{"formula": "beta-Si3N4", "sg": "P63/m", "case": "C on Si's site next to interstitial H, charge -1, atom: C with 1 H at 1.09 Å and 3 N at 1.48 to 1.54 Å, part of the defect", "xc": "r2SCAN ΔSCF", "remark": "such values missed their lab check", "core-level C 1s binding-energy shift (relative to C on Si's site at charge 0) [eV]": -1.98, "initial-state part of the C 1s shift (relative to C on Si's site at charge 0) [eV]": -2.20, "final-state (screening) part of the C 1s shift (relative to C on Si's site at charge 0) [eV]": 0.22}
{"formula": "amorphous SiO2 with a surface OH density of 4.1 nm⁻²", "case": "C atom (in a molecule with no bond to the surface; bonded to 3 H and Si; one of 3 alike) of intact adsorbed SiMe3(OEt), surface coverage 0.69 nm⁻²", "xc": "r2SCAN ΔSCF on r2SCAN+rVV10 geometries", "remark": "not checked against measurements; one small patch, and a learned potential made the glass; the surface is metastable, as it has a lower form", "core-level C 1s binding-energy shift (relative to C bonded to 3 H and Si in gaseous SiMe3(OEt)) [eV]": -0.33, "initial-state part of the C 1s shift (relative to C bonded to 3 H and Si in gaseous SiMe3(OEt)) [eV]": 0.29, "final-state (screening) part of the C 1s shift (relative to C bonded to 3 H and Si in gaseous SiMe3(OEt)) [eV]": -0.62}
{"formula": "Mo(110) (clean surface)", "case": "C atom (bonded to H and 2 C, and to Mo of the surface; C-C 1.43 to 1.45 Å, C-surface Mo 2.58 Å) of intact adsorbed aniline, surface coverage 0.89 nm⁻²", "xc": "PBEsol ΔSCF on r2SCAN+rVV10 geometries", "remark": "not checked against measurements", "core-level C 1s binding-energy shift (relative to C bonded to H and 2 C in gaseous aniline, 1.39 and 1.39 Å from its heavy neighbours, after adding the adsorbate-free surface's work function) [eV]": -0.68}
{"formula": "amorphous InGaZnO4 with a surface OH density of 6.9 nm⁻²", "case": "C atom (in C2H6Ga; bonded to 3 H and Ga; one of 2 alike) of reacted GaMe3 (split into C2H6Ga (on O) and CH3 (on Ga)), surface coverage 0.86 nm⁻²", "xc": "PBEsol ΔSCF on r2SCAN+rVV10 geometries", "remark": "not checked against measurements; one small patch, and a learned potential made the glass; the surface is metastable, as it has a lower form; other products may be lower", "core-level C 1s binding-energy shift (relative to C bonded to 3 H and Ga in gaseous GaMe3) [eV]": -1.03}
{"formula": "Si(111), with one H on each top Si atom", "case": "C atom (in CHF2; bonded to H and 2 F, and to Si of the surface) of reacted CF2 (turned into CHF2 (with H from the slab, on Si)), coverage 0.87 per nm²", "xc": "PBEsol ΔSCF on r2SCAN+rVV10 geometries", "remark": "not checked against measurements; other products may be lower", "core-level C 1s binding-energy shift (relative to C bonded to 2 F in gaseous CF2) [eV]": -5.14}
{"formula": "Ru(0001) (clean surface)", "case": "C atom (in C4H11OSi; bonded to 2 H, O and C) of reacted SiMe3(OEt) (split into C4H11OSi (on Ru) and CH3 (on Ru)), surface coverage 0.99 nm⁻²", "xc": "r2SCAN ΔSCF on r2SCAN+rVV10 geometries", "remark": "not checked against measurements; other products may be lower", "core-level C 1s binding-energy shift (relative to C bonded to 2 H, O and C in gaseous SiMe3(OEt), after adding the adsorbate-free surface's work function) [eV]": -1.27, "initial-state part of the C 1s shift (relative to C bonded to 2 H, O and C in gaseous SiMe3(OEt), after adding the adsorbate-free surface's work function) [eV]": 1.43, "final-state (screening) part of the C 1s shift (relative to C bonded to 2 H, O and C in gaseous SiMe3(OEt), after adding the adsorbate-free surface's work function) [eV]": -2.70}
{"formula": "sapphire (Al2O3)", "case": "vacancy–carbon defect pair (V(O)–C(O)), charge +2, atom: C with 1 O at 1.75 Å and 3 Al at 1.96 to 2.13 Å, part of the defect", "xc": "HSE06 ΔSCF on r2SCAN geometries", "remark": "such values missed their lab check", "core-level C 1s binding-energy shift (relative to C on Al's site at charge +1) [eV]": -7.49}
{"formula": "Co(0001) (clean surface)", "case": "C atom (bonded to 3 H and C; one of 2 alike) of intact adsorbed iPrOH, surface coverage 1.19 nm⁻²", "xc": "RPBE ΔSCF on r2SCAN+rVV10 geometries", "remark": "not checked against measurements; the hole is probably overscreened in this small cell", "core-level C 1s binding-energy shift (relative to C bonded to 3 H and C in gaseous iPrOH, after adding the adsorbate-free surface's work function) [eV]": -0.87}
{"formula": "bare monoclinic HfO2(-111)", "case": "C atom (bonded to 2 H, N and C, and to Hf of the surface) of intact adsorbed Hf(NEtMe)4, coverage 0.76 per nm²", "xc": "HSE06 ΔSCF on r2SCAN+rVV10 geometries", "remark": "not checked against measurements", "core-level C 1s binding-energy shift (relative to C bonded to 2 H, N and C in gaseous Hf(NEtMe)4) [eV]": 0.10}
{"formula": "Ir(111) (clean surface)", "case": "C atom (in C9H17N2Zr; bonded to 3 H and N; one of 4 alike) of reacted ZrCp(NMe2)3 (split into C9H17N2Zr (on Ir) and C2H6N (on Ir)), surface coverage 0.98 nm⁻²", "xc": "r2SCAN ΔSCF on r2SCAN+rVV10 geometries", "remark": "not checked against measurements; other products may be lower", "core-level C 1s binding-energy shift (relative to C bonded to 3 H and N in gaseous ZrCp(NMe2)3, after adding the adsorbate-free surface's work function) [eV]": -0.12, "initial-state part of the C 1s shift (relative to C bonded to 3 H and N in gaseous ZrCp(NMe2)3, after adding the adsorbate-free surface's work function) [eV]": 2.23, "final-state (screening) part of the C 1s shift (relative to C bonded to 3 H and N in gaseous ZrCp(NMe2)3, after adding the adsorbate-free surface's work function) [eV]": -2.35}
{"formula": "hydroxylated monoclinic ZrO2(-111), with 4.5 bridging OH per nm²", "case": "C atom (bonded to 3 H and Si; one of 2 alike) of intact adsorbed SiMe2(NMe2)2, coverage 0.75 per nm²", "xc": "PBEsol ΔSCF on r2SCAN+rVV10 geometries", "remark": "not checked against measurements; a bond of the surface opens", "core-level C 1s binding-energy shift (relative to C bonded to 3 H and Si in gaseous SiMe2(NMe2)2) [eV]": -0.04}
{"formula": "bare Rh(111)", "case": "C atom (bonded to H, 2 C and Co; one of 5 alike) of intact adsorbed CoCp(CO)2, coverage 1.01 per nm²", "xc": "r2SCAN ΔSCF on r2SCAN+rVV10 geometries", "remark": "not checked against measurements; at best metastable, as a reacted form is lower", "core-level C 1s binding-energy shift (relative to C bonded to H, 2 C and Co in gaseous CoCp(CO)2, after adding the adsorbate-free surface's work function) [eV]": -1.73, "initial-state part of the C 1s shift (relative to C bonded to H, 2 C and Co in gaseous CoCp(CO)2, after adding the adsorbate-free surface's work function) [eV]": 0.81, "final-state (screening) part of the C 1s shift (relative to C bonded to H, 2 C and Co in gaseous CoCp(CO)2, after adding the adsorbate-free surface's work function) [eV]": -2.54}